Simulation summary

formula	space group	case	functional	remark	result
Nb2Mo2S5Se3	P3m1	-	r2SCAN+rVV10	doubtful	density of states within about 0.4 eV of the Fermi energy 0.359 states/eV per atom
rock-salt YSb	Fm-3m	-	rSCAN	-	density of states within about 0.4 eV of the Fermi energy 0.116 states/eV per atom
Sn3Si5C4Ge4	P3m1	V(C)^{0} (site 1 of 4), 48-atom host supercell	LDA	-	density of states within about 0.4 eV of the Fermi energy 0.233 states/eV per atom
Sr5Ca3	I4/mmm	-	PBEsol	-	density of states within about 0.4 eV of the Fermi energy 1.258 states/eV per atom
Ti2GaAs3	P-6m2	Cd(Ga), 1 in every 4 substituted	PBE	-	density of states within about 0.4 eV of the Fermi energy 0.517 states/eV per atom
Hf2Zr3VN6	C2	-	AM05	-	density of states within about 0.4 eV of the Fermi energy 0.383 states/eV per atom
CuAl3	P4/mmm	-	optB86b-vdW	-	density of states within about 0.4 eV of the Fermi energy 0.346 states/eV per atom
TiCrP	P-62m	Cu substituting for Cr, 1 in 9	WC	-	density of states within about 0.4 eV of the Fermi energy 0.585 states/eV per atom
AgHf2Sb3	P-4m2	-	PBEsol	doubtful: the average over energy may be far from the value at the Fermi level itself, and can even change the other way	density of states within about 0.4 eV of the Fermi energy 0.488 states/eV per atom
LiAuAsCl	Pmmn	-	PBE+D3	-	density of states within about 0.4 eV of the Fermi energy 0.205 states/eV per atom
CrTaO4	Cmmm	-	PBEsol	-	density of states within about 0.4 eV of the Fermi energy 0.137 states/eV per atom; near-EF spin polarization 83.05 %; max. atomic spin moment ms 2.743 Bohr magnetons
Si2CGe	R3m	V(C)^{0} (site 1 of 2), 32-atom host supercell	GFN1-xTB (tight binding)	doubtful: the average over energy may be far from the value at the Fermi level itself, and can even change the other way	density of states within about 0.4 eV of the Fermi energy 0.166 states/eV per atom
WMo2	P-3m1	-	PBE	-	density of states within about 0.4 eV of the Fermi energy 0.581 states/eV per atom
Ti12AlIn3N4	Im-3m	C(N), 25% C substitution	PBE	-	density of states within about 0.4 eV of the Fermi energy 0.954 states/eV per atom
RbWN2F	P4/mmm	-	LDA	-	density of states within about 0.4 eV of the Fermi energy 0.333 states/eV per atom; Hill shear modulus 112.4 GPa; modulus of elasticity (Hill average) 280.8 GPa; elastic stiffness coefficient c11 532.1 GPa; elastic stiffness coefficient c12 92.79 GPa; elastic stiffness coefficient c13 65.31 GPa
RuCoNi	P3m1	-	r2SCAN+rVV10	-	density of states within about 0.4 eV of the Fermi energy 1.171 states/eV per atom; near-EF spin polarization -25.45 %; max. atomic spin moment ms 1.965 Bohr magnetons